compound, space group, method, remark, result
Mn₂ScInO₆, "R3, No. 146", r²SCAN+U, -, elastic constant C11 303 GPa; elastic constant C12 151 GPa; elastic constant C13 112 GPa; elastic constant C33 232 GPa; elastic constant C44 74.1 GPa; elastic constant C14 8.3 GPa
ScHfInGa, P4mm, DFT-r2SCAN, -, mean Bader effective charge QB of Sc 1.26 e; mean Bader effective charge QB of Hf 0.88 e; mean Bader effective charge QB of In -0.92 e; mean Bader effective charge QB of Ga -1.22 e
ErPdP, "Pnma, No. 62", DFT-r2SCAN, "metallic, and in good metals electrons carry most of the heat", ratio of bulk modulus to shear modulus 1.91; longitudinal speed of sound 4.78 km s⁻¹; transverse elastic wave velocity vt 2.65 km s⁻¹; average elastic wave velocity vm 2.96 km s⁻¹; Debye temperature TD 339 K; amorphous limit of the lattice thermal conductivity 0.83 W/(m·K)
Cs2NiAtO6, C2/m, r²SCAN+U shifted to the HSE06 gap, -, n∞ 1.91; electronic dielectric constant 3.66; n at 589 nm 1.99; Δn(λ → ∞) 0.300; birefringence (λ = 589 nm) 0.362; Abbe number 14
Mg7Al22O40, Cm, DFT-r2SCAN, -, electron DOS effective mass 0.66 m_e; CB effective density of states at 300 K 1.4e+19 cm⁻³; energy difference between the first and second conduction bands 0.71 eV; effective mass (holes) 4.8 m_e; hole DOS effective mass 5.7 m_e; effective DOS Nv (T = 300 K) 3.4e+20 cm⁻³
Ca₃Fe₂O₇, "Cmc2₁, No. 36", r²SCAN+U, -, average Bader volume of Ca 11.6 Å3; average Bader volume of Fe 6.6 Å3; average Bader volume of O 12.8 Å3
C5H10N2O7P2, P-1, r²SCAN+rVV10, -, average Bader volume of C 8.9 Å3; average Bader volume of H 3.5 Å3; average Bader volume of P 3.5 Å3; average Bader volume of O 17.1 Å3; average Bader volume of N 11.8 Å3
FePtCu, "P2₁/m, No. 11", DFT-r2SCAN, -, average Bader volume of Fe 10.4 Å3; average Bader volume of Pt 18.0 Å3; average Bader volume of Cu 11.2 Å3
FePtO₄, "I4₁md, No. 109", r²SCAN+U, -, free-carrier plasma frequency 1.07 eV; rms band velocity at the Fermi level 1.45 ×10⁵ m/s; λ × ρ0 69.4 ×10⁻¹⁶ Ω m²; lowest plasma frequency ωp 0.79 eV; largest principal plasma frequency 1.19 eV; resistivity scaling figure of merit ρλ for the best axis 57.8 ×10⁻¹⁶ Ω m²
Ti5VAu2, P-4m2, DFT-r2SCAN, -, formation energy -0.36 eV/atom
ScFe₄Al, "F4̄3m, No. 216", DFT-r2SCAN, -, Sc 3d partial density of states at the Fermi level per eV per Sc atom 0.87; Fe 3d partial density of states at the Fermi level per eV per Fe atom 1.08; Al 3p partial density of states at the Fermi level per eV per Al atom 0.40
La3SbP, Pnma, r²SCAN+rVV10, -, total magnetic moment per atom 0.18 Bohr magnetons per atom